{"compound": "trigonal lithium zirconium bromide Li2ZrBr6", "space_group": "P-31m, No. 162", "method": "r²SCAN+rVV10", "distance between the nearest zirconium and bromine atoms [Å]": 2.64, "distance between the nearest lithium and bromine atoms [Å]": 2.71}
{"compound": "cubic Sc-Mg-Pt-Ga compound ScMgPtGa", "space_group": "F-43m, No. 216", "method": "DFT-r2SCAN", "distance between the nearest magnesium and platinum atoms [Å]": 2.82, "distance between the nearest scandium and gallium atoms [Å]": 2.82, "distance between the nearest scandium and platinum atoms [Å]": 2.82}
{"compound": "rhombohedral Ta-Nb-Rh compound Ta3Nb3Rh2", "space_group": "R32, No. 155", "method": "DFT-r2SCAN", "distance between the nearest tantalum and niobium atoms [Å]": 2.57, "distance between the nearest tantalum and rhodium atoms [Å]": 2.86}
{"compound": "trigonal strontium calcium palladium arsenide SrCaPd2As2", "space_group": "P-3m1, No. 164", "method": "DFT-r2SCAN", "distance between the nearest palladium and arsenic atoms [Å]": 2.46, "distance between the nearest calcium and palladium atoms [Å]": 3.20, "distance between the nearest strontium and arsenic atoms [Å]": 3.32}
{"compound": "tetragonal Ca-Ir-Pd-Ga compound Ca2Ir3PdGa4", "space_group": "P-4m2, No. 115", "method": "DFT-r2SCAN", "distance between the nearest iridium and gallium atoms [Å]": 2.45, "distance between the nearest palladium and gallium atoms [Å]": 2.49, "distance between the nearest calcium and gallium atoms [Å]": 3.22}
{"compound": "Na2BaCeSe4", "space_group": "P2/m", "method": "r²SCAN+rVV10", "distance between the nearest cerium and selenium atoms [Å]": 2.81, "distance between the nearest sodium and selenium atoms [Å]": 2.97, "distance between the nearest barium and selenium atoms [Å]": 3.17}
{"compound": "monoclinic barium magnesium rhenium nitride Ba2MgReN4", "space_group": "P2_1/m, No. 11", "method": "DFT-r2SCAN", "distance between the nearest rhenium and nitrogen atoms [Å]": 1.82, "distance between the nearest magnesium and nitrogen atoms [Å]": 2.05, "distance between the nearest barium and nitrogen atoms [Å]": 2.83}
{"compound": "YMnNiGe2", "space_group": "I-4m2", "method": "DFT-r2SCAN", "distance between the nearest manganese and germanium atoms [Å]": 2.43, "distance between the nearest nickel and germanium atoms [Å]": 2.43, "distance between the nearest yttrium and germanium atoms [Å]": 3.11}
{"compound": "orthorhombic palladium scandium sulfide PdSc6S4", "space_group": "Cmcm, No. 63", "method": "DFT-r2SCAN", "distance between the nearest scandium and sulfur atoms [Å]": 2.56, "distance between the nearest palladium and scandium atoms [Å]": 2.70}
{"compound": "BaSn2F6", "space_group": "C2/c", "method": "DFT-r2SCAN", "distance between the nearest tin and fluorine atoms [Å]": 2.05, "distance between the nearest barium and fluorine atoms [Å]": 2.69}
{"compound": "orthorhombic Sc-Ti-Al compound ScTi2Al3", "space_group": "Imma, No. 74", "method": "DFT-r2SCAN", "distance between the nearest titanium and aluminum atoms [Å]": 2.83, "closest Ti–Ti contact distance [Å]": 2.84, "closest Al–Al contact distance [Å]": 2.86, "distance between the nearest scandium and titanium atoms [Å]": 2.86}
{"compound": "KCuTe", "space_group": "P-6m2", "method": "r²SCAN+rVV10", "distance between the nearest copper and tellurium atoms [Å]": 2.55, "distance between the nearest potassium and copper atoms [Å]": 3.57}